r2SCAN molecular dynamics predicts that the recoil ejection of HF from the surface of HF-dosed clean amorphous HfO₂, 10.0 HF/nm² (kick along the outward normal to the group HF as a whole, which has 1 F-Hf bond to the surface and whose F lies 1.84 Å below the highest atom, 1.19 nm² cell at 0 K) (remark: not checked against measurements; may be off, as the trajectory didn't conserve energy well; a learned potential made the glass) has a residual outward E_trans of escaped HF (est., E_recoil = 1.57 eV) of 0.06 eV.